First-principles data

Crystal  Method  Remark  Relative energy of substitutional Ni, referenced to the most stable Ni state there [eV]  Energy of the Ni–vacancy pair on the Al lattice sites above the Ni ground-state configuration there [eV]  Relative stability of the Ni interstitial/interstitialcy (energy above the lowest-energy Ni state there) [eV]
Ni diffusion in fcc Al (bulk)  RPBE  the same calculation in r2SCAN missed its lab check  0.00  0.63  0.89